A neutral Mg antisite on the Al site in CaMg$_{8}$Al$_{4}$ (#12) (26-atom cell) was studied in LDA, where its density of states within about 0.4 eV of the Fermi level equals 0.377 states/eV per atom.
Within r²SCAN+rVV10, the (100) face of KLiCrO$_{4}$ (#82) (13.8 Å film) is found to have an ionization energy of 6.85 eV.
The (110) face of CrMn$_{2}$C (#63) (5.1 Å film) was studied in PBEsol+DMFT, where its calculated band gap equals 0.00 eV.
Within r²SCAN, CaY$_{2}$AlO (#123) is found to have a bulk modulus of 78 GPa.